First-principles data

[PET-OMat-S (machine-learned potential)] Mo3N4Nb [P4/mmm, No. 123] (remark: without LO-TO splitting): highest zone-center phonon = 536 cm-1